Computed values

Compound	Symmetry	Case	Theory	Remark	Result	experiment
GaP	-	-	GGA-PBEsol	-	mh* (harmonic average over directions) 0.208 m_0	hole mass = 0.67 m_e (300 K)
monoclinic Pb3CdSe4	C2/m	-	r²SCAN	-	mh* (harmonic average over directions) 0.215 m_0	-
tetragonal ordered EuSe0.5Te0.5	P4/mmm	-	GGA-PBEsol	-	volume per atom 29.6 Å^3/atom	-
hexagonal ordered Ta0.5Nb0.5N	P-6m2	-	PET-OMat-S (machine-learned potential)	-	volume per atom 11.0 Å^3/atom	-
WSeTe	-	2D sheet, two stacked monolayers, same orientation, tellurium over hollow sites	CHGNet 0.3.0+D3(BJ) (machine-learned potential)	-	adhesion energy between the two layers 0.574 J/m2	-
orthorhombic Fe4MnPtPd2	Pmmm	(1+1) SL	GGA-PBEsol	doubtful	net spin moment 1.73 μB/atom	-
hexagonal Ni2SnBi	P-6m2	(1+1) SL	GGA-PBEsol	-	vt (polycrystal) 2.216 km/s; ΘD (elastic) 283.0 K	-
AlInB4P4As2	P-4m2	1 + 1 superlattice	GGA-PBEsol	-	mass per unit volume 4.080 g/cc; avg. NN distance rNN 2.099 angstrom; lattice parameter along the a axis 3.464 angstrom; c 15.55 angstrom; average distance from In to its 4 nearest neighbors 2.470 angstrom; average distance from Al to its 4 nearest neighbors 2.314 angstrom	-
WVSeSTe2	P3m1	1 + 1 superlattice	PBE+D3(BJ)	-	DOS within ~0.4 eV of EF 0.333 states/eV per atom; spin polarization near EF -24.93 %; maximum atom-resolved spin moment 0.747 μ_B	-
rhombohedral LaYCF	R3m	(1+1) SL	PET-MAD-S 1.6 (machine-learned potential)	-	ΔEf -1.75 eV/atom	-
CoNiSi2Ge2	R3m	4 + 4 superlattice	MACE-MPA-0 (machine-learned potential)	-	bulk modulus B0 148 GPa	-
tetragonal NaAgTe	P4/nmm	-	GGA-PBEsol	-	mass per unit volume 5.774 g/cc; avg. NN distance rNN 2.978 angstrom; lattice parameter along the a axis 4.484 angstrom; c 7.394 angstrom; average distance from Te to its 9 nearest neighbors 3.067 angstrom	-